Calculated properties

[DFT-HSE06] monoclinic BaN3Cl in P21/m, #11, (010) facet, 8.9 Å thick film: VBM depth below vacuum = 6.46 eV
[DFT-PBEsol] ZnSiO3 in R3m, (11-20) surface, 9.4 Å film: VBM depth below vacuum = 6.72 eV
[DFT-r2SCAN] rhombohedral Sn2O3 in R-3, #148, atomically thin sheet, 1-layer: VBM depth below vacuum = 5.88 eV
[DFT-r2SCAN] monoclinic AcCN2F in P21/m, #11, (010) facet, 10.3 Å thick film: VBM depth below vacuum = 4.62 eV
[r²SCAN+D3(BJ)] tetragonal MgCuZn2Se4 in I-42m, #121, (100) facet, 11.2 Å thick film: VBM depth below vacuum = 5.27 eV
[HISS] CaMgP2Se6, Mg_P[0] in a sheet, 30-atom host supercell (remark: doubtful): VBM depth below vacuum = 6.42 eV
[DFT-r2SCAN] ordered Hf0.75Zr0.25S2, Te_S (next to 2 Hf and 1 Zr) in a sheet, substituted fraction x = 1/24: VBM depth below vacuum = 6.50 eV
[mTASK] hexagonal SrAuP in P63/mmc, #194, (11-20) facet, 6.5 Å thick film: VBM depth below vacuum = 3.51 eV
[r²SCAN+D4] Sb4STe5 in Cm, sheet, 2 layers (remark: doubtful): VBM depth below vacuum = 4.65 eV
[vdW-DF3-opt1] Sr2Sb2Te, (101)-oriented slab, around 12 Å in thickness, indices relative to the ordered structure's axes, outermost Sb exchanged for Bi: VBM depth below vacuum = 2.80 eV
[r²SCAN+D3(BJ)] Ba2NbN3 in C2/c, (001) surface, 6.6 Å film: VBM depth below vacuum = 3.52 eV
[DFT (LDA)] monoclinic Al2Te5 in C2/m, #12, atomically thin sheet, 1-layer: VBM depth below vacuum = 5.13 eV
[PBEsol+D3(BJ)] tetragonal SrSiAs2 in I-42d, #122, (110) facet, 7.5 Å thick film: VBM depth below vacuum = 4.10 eV
[DFT-r2SCAN] monoclinic W3S4Te2 in Cm, #8, atomically thin sheet, 2 layers thick (remark: doubtful): VBM depth below vacuum = 3.62 eV
[rVV10] C3NH5Br in P-1, sheet, 1 layer: VBM depth below vacuum = 6.84 eV
[r²SCAN+D3(BJ)] triclinic ZnPS3 in P-1, #2, atomically thin sheet, 2 layers thick: VBM depth below vacuum = 6.59 eV
[DFT-HSE06] tetragonal BaAgSb in I41md, #109, (100) facet, 4.7 Å thick film: VBM depth below vacuum = 2.62 eV
[DFT (LDA)] cubic BeO in F-43m, #216, (110) facet, 13.4 Å thick film: VBM depth below vacuum = 7.52 eV
[MS0] tetragonal BeZnS2 in I-42d, #122, (110) facet, 3.6 Å thick film: VBM depth below vacuum = 6.85 eV
[DFT-HSE06] perovskite BaHfS3, (001) facet, 6.9 Å thick film (remark: doubtful: the cells may differ in a second way, such as a distortion that only some of them made, so their differences needn't come from the stated change): VBM depth below vacuum = 6.63 eV
[DFT-PBEsol] trigonal ordered In0.75Al0.25Sb in P3m1, #156, (11-20) facet, 9.1 Å thick film: VBM depth below vacuum = 4.86 eV
[HSE12] hexagonal AgF in P63/mmc, #194, (10-10) facet, 13.2 Å thick film: VBM depth below vacuum = 6.51 eV
[r²SCAN+rVV10] Bi2InS4Cl in C2/m, (010) surface, 5.8 Å film: VBM depth below vacuum = 5.78 eV
[DFT (LDA)] rhombohedral KTlI2 in R-3m, #166, (11-20) facet, 9.8 Å thick film: VBM depth below vacuum = 5.27 eV
[HISS] Sr2CaI6, sheet: VBM depth below vacuum = 7.94 eV
[r²SCAN+rVV10] monoclinic HfZrTiS6 in Cm, #8, atomically thin sheet, 2 layers thick: VBM depth below vacuum = 6.50 eV
[DFT (LDA)] monoclinic RhGaSe3 in P21/m, #11, atomically thin sheet, 2 layers thick: VBM depth below vacuum = 5.62 eV
[rVV10] monoclinic NiS2 in P21/c, #14, atomically thin sheet, 1-layer: VBM depth below vacuum = 5.43 eV
[DFT-HSE06] rhombohedral Mg2Cd3S4Te in R3m, #160, (11-20) facet, 8.3 Å thick film: VBM depth below vacuum = 6.23 eV
[DFT-PBEsol] monoclinic CsVSe2 in C2/c, #15, (001) facet, 10.6 Å thick film: VBM depth below vacuum = 3.90 eV
[r²SCAN+D3(BJ)] monoclinic ordered In0.5Al0.5Cl3 in C2, #5, atomically thin sheet, 4 layers thick: VBM depth below vacuum = 8.25 eV
[sX-LDA] tetragonal NaLiTe in P4/nmm, #129, (100) facet, 13.4 Å thick film: VBM depth below vacuum = 5.04 eV